Computed values

PBE+U predicts that RbCoSiO4 (space group Pnma) has a length of lattice vector a of 8.664 Å, a unit-cell edge length b of 5.766 Å and a length of lattice vector c of 9.243 Å.
SevenNet-0 (machine-learned potential) gives SnCSi₂O₈ (space group C2) (remark: without LO-TO splitting) a highest-frequency Γ mode without LO–TO splitting of 1125 cm-1.
DFT-LDA gives Mn₂ZrTiO₆ (space group R3) a mh* (harmonic average over directions) of 3.227 mₑ and a maximum local spin moment of 3.988 μB.
DFT (PBE) gives RuFe (space group Cmmm) (at a pressure of 12 GPa) a net magnetization of 1.5 μ_B/atom.